zinc-blende BeO by derived from HSE06, and from the study of doping limits (r2SCAN, against HSE06's band edges) => energy difference between the n-type and p-type doping limits 6.59 eV
ordered InAs0.75P0.25 [P-43m] by derived from HSE06, and from the study of doping limits (r2SCAN+rVV10, against HSE06's band edges) => energy difference between the n-type and p-type doping limits 2.32 eV
ordered Hg0.25Zn0.75S [Pmn2_1] by derived from HSE06, and from the study of doping limits (r2SCAN+rVV10, against HSE06's band edges) => energy difference between the n-type and p-type doping limits 2.38 eV
Hg2GeSe4 [I-4] by derived from HSE06, and from the study of doping limits (r2SCAN+rVV10, against HSE06's band edges) => energy difference between the n-type and p-type doping limits 1.28 eV
CuBe2GaTe4 [I-42m] by derived from HSE06, and from the study of doping limits (r2SCAN+rVV10, against HSE06's band edges) => energy difference between the n-type and p-type doping limits 0.89 eV
Cu2SiSeS2 [Cmc2_1] by derived from HSE06, and from the study of doping limits (r2SCAN, against HSE06's band edges) => energy difference between the n-type and p-type doping limits 1.62 eV
Cu2BeSnS4 [I-4] by derived from HSE06, and from the study of doping limits (r2SCAN, against HSE06's band edges) => energy difference between the n-type and p-type doping limits 0.89 eV
ZnIn2SnO6 [R3] by derived from HSE06, and from the study of doping limits (r2SCAN, against HSE06's band edges) => energy difference between the n-type and p-type doping limits 1.34 eV
Cd3TeS2 [Cc] by derived from HSE06, and from the study of doping limits (r2SCAN+rVV10, against HSE06's band edges) => energy difference between the n-type and p-type doping limits 2.37 eV
AgIn2AsTe2 [I-4m2] by derived from HSE06, and from the study of doping limits (r2SCAN, against HSE06's band edges) => energy difference between the n-type and p-type doping limits 0.73 eV
AgCd2AlTe4 [I-42m] by derived from HSE06, and from the study of doping limits (r2SCAN+rVV10, against HSE06's band edges) => energy difference between the n-type and p-type doping limits 0.79 eV
BaAs2Se4 [P21/c] by derived from HSE06, and from the study of doping limits (r2SCAN+rVV10, against HSE06's band edges) => energy difference between the n-type and p-type doping limits 1.01 eV